Calculated properties

Compound, Space group, Functional, G [GPa], Young's modulus E [GPa], Poisson's ratio ν, Crystal density [g/cm^3], Bulk modulus (K) [GPa], A^U
Ni₃Cu, No. 12, r2SCAN meta-GGA, 89.3, 234, 0.31, 9.28, 204, 1.1